- InAg4 in C2/m, No. 12: PET-MAD-S 1.6 (machine-learned potential) (remark: doubtful) Voigt–Reuss–Hill shear modulus 22.23 GPa, polycrystalline Young's modulus (Hill) 60.87 GPa, ν_VRH 0.369, speed of sound (longitudinal, polycrystalline) 3.278 km s⁻¹, v_t (polycrystal) 1.494 km s⁻¹, Θ_D (elastic) 190.6 K
- Ga2TeSe in R3m, No. 160: PBEsol+D3 Voigt–Reuss–Hill shear modulus 18.87 GPa, polycrystalline Young's modulus (Hill) 47.82 GPa, C11 84.00 GPa, C12 23.69 GPa, C13 17.10 GPa
- GaLiNiCa in R3m, No. 160: PET-OMat-S (machine-learned potential) Voigt–Reuss–Hill shear modulus 19.28 GPa, polycrystalline Young's modulus (Hill) 50.30 GPa, C11 97.47 GPa, C12 54.32 GPa, C13 22.45 GPa, C33 43.03 GPa
- PbTiScNaO6 in R3, No. 146: MACE-MPA-0 (machine-learned potential) Voigt–Reuss–Hill shear modulus 56.91 GPa, polycrystalline Young's modulus (Hill) 148.6 GPa, C11 223.9 GPa, C12 103.1 GPa, C13 76.61 GPa, C33 192.2 GPa
- K4H3F in I4/mmm, No. 139: PET-MAD-S 1.6 (machine-learned potential) Voigt–Reuss–Hill shear modulus 13.25 GPa, polycrystalline Young's modulus (Hill) 31.98 GPa, C11 44.41 GPa, C12 5.42 GPa, C13 5.00 GPa, C33 44.05 GPa
- VTi3C2N2 in Cmmm, No. 65: MACE-MPA-0 (machine-learned potential) Voigt–Reuss–Hill shear modulus 197.8 GPa, polycrystalline Young's modulus (Hill) 484.6 GPa, ν_VRH 0.225, speed of sound (longitudinal, polycrystalline) 10.17 km s⁻¹, v_t (polycrystal) 6.058 km s⁻¹, Θ_D (elastic) 942.8 K
- TaAs (tantalum arsenide) in I4_1md, No. 109: PET-OMAD-S (machine-learned potential) Voigt–Reuss–Hill shear modulus 91.51 GPa, polycrystalline Young's modulus (Hill) 234.6 GPa, C11 288.5 GPa, C12 156.4 GPa, C13 126.9 GPa, C33 231.9 GPa
- CuSrAsF in P4/nmm, No. 129: SevenNet-0 (machine-learned potential) Voigt–Reuss–Hill shear modulus 21.65 GPa, polycrystalline Young's modulus (Hill) 57.55 GPa, C11 97.47 GPa, C12 33.20 GPa, C13 43.54 GPa, C33 72.33 GPa
- GaN in Cmc21: DFT (PBEsol) Voigt–Reuss–Hill shear modulus 108.2 GPa, polycrystalline Young's modulus (Hill) 272.4 GPa, C11 345.5 GPa, C12 127.4 GPa, C13 91.47 GPa, C33 383.9 GPa [expt.: GaN (P63mc): Young's modulus 308 GPa (single crystal); GaN (hexagonal, P63mc): shear modulus 121 GPa (Voigt average of measured single-crystal stiffnesses)]
- GaAuTi4C2 in P-6m2, No. 187: DFT (PBEsol) Voigt–Reuss–Hill shear modulus 88.68 GPa, polycrystalline Young's modulus (Hill) 225.1 GPa, C11 292.3 GPa, C12 115.6 GPa, C13 85.58 GPa, C33 306.7 GPa
- NiIrMo2 in P4/mmm, No. 123: PET-OMat-S (machine-learned potential) Voigt–Reuss–Hill shear modulus 119.7 GPa, polycrystalline Young's modulus (Hill) 312.4 GPa, C11 344.5 GPa, C12 247.6 GPa, C13 207.3 GPa, C33 387.8 GPa
- CaMg4Ge3 in P4/mmm: PET-OMAD-S (machine-learned potential) Voigt–Reuss–Hill shear modulus 18.51 GPa, polycrystalline Young's modulus (Hill) 49.34 GPa, C11 96.17 GPa, C12 15.10 GPa, C13 31.48 GPa, C33 94.51 GPa
- Mg2CdZnTe4 in I-42m: PET-OMAD-S+D3(BJ) (machine-learned potential) Voigt–Reuss–Hill shear modulus 13.22 GPa, polycrystalline Young's modulus (Hill) 36.00 GPa, C11 53.83 GPa, C12 38.27 GPa, C13 37.83 GPa, C33 54.14 GPa
- Al3ScO6 in R-3: MACE-MPA-0 (machine-learned potential) Voigt–Reuss–Hill shear modulus 75.78 GPa, polycrystalline Young's modulus (Hill) 200.4 GPa, C11 289.3 GPa, C12 139.1 GPa, C13 142.3 GPa, C33 267.1 GPa
- Ca2Si3O8 in C2/m, No. 12: DFT (PBEsol) Voigt–Reuss–Hill shear modulus 74.97 GPa, polycrystalline Young's modulus (Hill) 195.4 GPa, ν_VRH 0.303, speed of sound (longitudinal, polycrystalline) 8.582 km s⁻¹, v_t (polycrystal) 4.561 km s⁻¹
- CuPd7 in Fm-3m, No. 225: DFT (PBEsol) Voigt–Reuss–Hill shear modulus 58.49 GPa, polycrystalline Young's modulus (Hill) 159.9 GPa, C11 246.7 GPa, C12 177.2 GPa, C44 82.87 GPa, ν_VRH 0.367